Simulation summary

ordered V5Ge1.5Si1.5 [P-62m] / r²SCAN / cell length a: 7.165 Å / c-axis length: 4.849 Å / crystallographic density Dx: 6.252 g/cm³ / average nearest-neighbor distance ⟨dNN⟩: 2.440 Å